Computed values

| formula | space group | system | theory | remark | diffusion activation energy at constant vacancy concentration [eV] |
|---|---|---|---|---|---|
| NiSi2 | Fm-3m | Co migration by the vacancy mechanism, on Ni's site, paired with a vacancy of Ni | RPBE on r²SCAN geometries | the same calculation in r2SCAN missed its lab check; an upper bound | 3.45 |
| orthorhombic TiSi2 | Cmcm, #63 | vacancy-mediated K diffusion, on the Si site, paired with a V_Si, axes a < c < b | RPBE on r²SCAN geometries | the same calculation in r2SCAN missed its lab check | 0.34 |
| trigonal Ta2C | P-3m1, #164 | vacancy-mediated Pt diffusion, replacing tantalum, with a tantalum-site vacancy as its partner | optB86b-vdW on r²SCAN geometries | the same calculation in r2SCAN missed its lab check | 1.77 |
| orthorhombic TiSi | Pnma, #62 | vacancy-mediated Cu diffusion, replacing titanium, paired with a titanium vacancy, with b < c < a | PBEsol on r²SCAN geometries | the same calculation in r2SCAN missed its lab check | 2.91 |
| tetragonal Ti2CN | I41/amd, #141 | vacancy-mediated Au diffusion, ordered alloy, substitutional on the Ti site, paired with a Ti vacancy | PBEsol on r²SCAN geometries | the same calculation in r2SCAN missed its lab check | 2.29 |
| cubic RuSi | Pm-3m, #221 | vacancy-mediated Ni diffusion, replacing silicon, with a silicon-site vacancy as its partner | RPBE on r²SCAN geometries | the same calculation in r2SCAN missed its lab check; may not be converged with the cell's size | 2.75 |
| cubic IrAl | Pm-3m, #221 | vacancy-mediated Hf diffusion, replacing aluminum, with an aluminum-site vacancy as its partner | PBEsol on r²SCAN geometries | the same calculation in r2SCAN missed its lab check | 3.33 |
| cubic ZrC | Fm-3m, #225 | vacancy-mediated Nb diffusion, replacing zirconium, with a zirconium-site vacancy as its partner | PBEsol on r²SCAN geometries | the same calculation in r2SCAN missed its lab check; a lower path may be missing; may be too low, as another hop didn't converge | 4.76 |
| hexagonal Ta2AlC | P63/mmc, #194 | vacancy-mediated Be diffusion, replacing aluminum, with an aluminum-site vacancy as its partner | PBEsol on r²SCAN geometries | the same calculation in r2SCAN missed its lab check | 0.76 |
| cubic NiAl | Pm-3m, #221 | vacancy-mediated La diffusion, replacing nickel, with a nickel-site vacancy as its partner | DFT-r2SCAN | this method missed its lab check; may not be converged with the cell's size | 1.50 |
| cubic Mo3Si | Pm-3n, #223 | vacancy-mediated K diffusion, replacing molybdenum, with a molybdenum-site vacancy as its partner | RPBE on r²SCAN geometries | the same calculation in r2SCAN missed its lab check | 1.75 |
| RuAl | Pm-3m | Re migration by the vacancy mechanism, on Al's site, paired with a vacancy of Al | DFT-r2SCAN | this method missed its lab check; the vacancy wasn't relaxed in its final electronic state | 4.79 |
| cubic AuAl2 | Fm-3m, #225 | vacancy-mediated Cd diffusion, replacing aluminum, with an aluminum-site vacancy as its partner | RPBE on r²SCAN geometries | the same calculation in r2SCAN missed its lab check | 0.81 |
| OsAl | Pm-3m | Zr migration by the vacancy mechanism, on Al's site, paired with a vacancy of Al | PBEsol on r²SCAN geometries | the same calculation in r2SCAN missed its lab check; an upper bound | 3.79 |
| hexagonal WC | P-6m2, #187 | vacancy-mediated Sn diffusion, replacing tungsten, with a tungsten-site vacancy as its partner | RPBE on r²SCAN geometries | the same calculation in r2SCAN missed its lab check | 3.17 |
| hexagonal NbB2 | P6/mmm, #191 | vacancy-mediated Hf diffusion, replacing niobium, with a niobium-site vacancy as its partner | optB86b-vdW on r²SCAN geometries | the same calculation in r2SCAN missed its lab check | 6.18 |